Simulation summary

In₄GaAs₃Sb₂ (Cm, no. 8), neutral V_As (site 3 of 3), 30 atoms per supercell, pure elements as reference / mBEEF (remark: doubtful: it includes the strain energy of another functional's geometry) / ΔEf 2.68 eV
Ti3NbN (Pm-3m), neutral N vacancy, 35-atom cell, from the pure elements / r2SCAN+D3(BJ)+SOC / ΔEf 4.68 eV
Ba2Mg2Sb2O (P63/mmc), neutral O vacancy, 42-atom cell, from the pure elements / WC (remark: doubtful: it includes the strain energy of another functional's geometry) / ΔEf 5.54 eV
Ta₃W₄Mo₂ (P3̄m1, no. 164), neutral Ta_W (next to 3 Mo, 4 Ta and 1 W), 36 atoms per supercell, pure elements as reference / r2SCAN+rVV10+SOC (remark: doubtful: it includes the strain energy of another functional's geometry) / ΔEf -0.04 eV
ZrTiMo₂Si₄ (Pmm2, no. 25), neutral Oᵢ, 32 atoms per supercell, pure elements as reference / optPBE-vdW (remark: doubtful: it includes the strain energy of another functional's geometry) / ΔEf -3.55 eV
TaMo₃CN₃ (P3m1, no. 156), neutral V_N (site 1 of 3), 32 atoms per supercell, pure elements as reference / r2SCAN meta-GGA / ΔEf 1.73 eV
BaFe₂Al₉ (P6/mmm, no. 191), neutral V_Al (2-fold site), 24 atoms per supercell, pure elements as reference / PET-OMat-S (machine-learned potential) / ΔEf 2.48 eV
LaAl2Si2 (P-3m1), neutral La vacancy, 45-atom cell, from the pure elements / DFT (PBEsol) (remark: doubtful) / ΔEf 3.57 eV
YInSe₃ (P3m1, no. 156), neutral Hᵢ, 35 atoms per supercell, pure elements as reference / r2SCAN+D3(BJ)-ATM (remark: doubtful: it includes the strain energy of another functional's geometry) / ΔEf 1.07 eV
CsLiMgS2 (C2/m), neutral Cs vacancy, 30-atom cell, from the pure elements / MACE-MPA-0 (machine-learned potential) / ΔEf 2.09 eV
Ba2LaPd4Sn3 (P-4m2), neutral Sn interstitial, 30-atom cell, from the pure elements / DFT (PBEsol) / ΔEf 1.02 eV
Na2LaYSe4 (P2/m), neutral La interstitial, 32-atom cell, from the pure elements / r2SCAN meta-GGA / ΔEf 0.63 eV
PbC₂N₂S₂ (C2/c, no. 15), neutral Nᵢ, 28 atoms per supercell, pure elements as reference / DFT (PBEsol) / ΔEf 1.87 eV
Cu₈Sn (I4/mmm, no. 139), neutral V_Cu (next to 10 Cu and 2 Sn), 27-atom supercell, Cu-rich conditions / HSE06 hybrid DFT (remark: doubtful: it includes the strain energy of another functional's geometry) / ΔEf 0.57 eV
Ni2AlO4 (I41/amd), neutral Ni vacancy, 28-atom cell, from the pure elements / DFT (PBEsol) / ΔEf 1.60 eV
BaPd₂Bi₃ (R3̄m, no. 166), neutral V_Pd (next to 6 Bi), 24 atoms per supercell, pure elements as reference / PET-OMAD-S (machine-learned potential) / ΔEf 1.35 eV
Hf₂CoAl₃ (P6₃/mmc, no. 194), neutral V_Hf, 36 atoms per supercell, pure elements as reference / DFT (PBEsol) / ΔEf 2.68 eV
Sc₂ZnAl₃ (Pmm2, no. 25), neutral V_Zn, 36 atoms per supercell, pure elements as reference / TM (remark: doubtful: it includes the strain energy of another functional's geometry) / ΔEf 1.83 eV
LiNbIrAl (F4̄3m, no. 216), neutral Li_Ir, 32 atoms per supercell, pure elements as reference / DFT-LDA (remark: doubtful: it includes the strain energy of another functional's geometry) / ΔEf 4.79 eV
TiTaNb (P3m1), neutral Ta vacancy, 27-atom cell, from the pure elements / BEEF-vdW (remark: doubtful: it includes the strain energy of another functional's geometry) / ΔEf 2.32 eV
ZrSnPtS₆ (Cm, no. 8), neutral V_Sn, 36 atoms per supercell, pure elements as reference / SCAN+rVV10 (remark: doubtful: it includes the strain energy of another functional's geometry) / ΔEf 3.89 eV
LiNi2IO6 (R3), neutral Ni-on-I antisite, 40-atom cell, from the pure elements / DFT (PBEsol) (remark: doubtful) / ΔEf -0.89 eV
CsZnInCl6 (P312), neutral Cl vacancy, 27-atom cell, from the pure elements / DFT (PBEsol) / ΔEf 2.74 eV
MnFeGa₁₂ (Amm2, no. 38), neutral V_Ga (next to 1 Fe, 9 Ga and 1 Mn), 28 atoms per supercell, pure elements as reference / r2SCAN meta-GGA (remark: doubtful: a label or description may not fit the structure that was computed) / ΔEf -0.49 eV
BaPb₂I₆ (R3̄m, no. 166), neutral V_Ba, 36 atoms per supercell, pure elements as reference / HSE06+D3(BJ) (remark: doubtful: it includes the strain energy of another functional's geometry) / ΔEf 8.74 eV
ScHfPt₄In₂ (P6̄m2, no. 187), neutral V_Sc, 32 atoms per supercell, pure elements as reference / r2SCAN meta-GGA / ΔEf 4.41 eV
ScGa₄AlN₆ (P3m1, no. 156), neutral V_N (site 4 of 6), 36 atoms per supercell, pure elements as reference / PET-OMat-S (machine-learned potential) / ΔEf 3.05 eV
Cd₂HgSe₃ (R3, no. 146), neutral V_Cd (site 2 of 2), 24 atoms per supercell, pure elements as reference / HSE06 hybrid DFT (remark: doubtful: it includes the strain energy of another functional's geometry) / ΔEf 4.20 eV
TiMo₃S₅Se₃ (Cm, no. 8), neutral V_S (site 4 of 5), 24 atoms per supercell, pure elements as reference / r2SCAN+D3(BJ) / ΔEf 3.57 eV
Ru₃CoNi₂Al₆ (Amm2, no. 38), neutral V_Ru (next to 8 Al, 1 Ni and 5 Ru), 24 atoms per supercell, pure elements as reference / PET-OMat-S (machine-learned potential) / ΔEf 1.38 eV
Sc2HfRu3 (P4/mmm), neutral H interstitial, 24-atom cell, from the pure elements / MS0 (remark: doubtful: it includes the strain energy of another functional's geometry) / ΔEf -0.83 eV
PtPdAgGa (P4mm, no. 99), neutral Pt_Pd, 32 atoms per supercell, pure elements as reference / HSE06 hybrid DFT (remark: doubtful: it includes the strain energy of another functional's geometry) / ΔEf 0.11 eV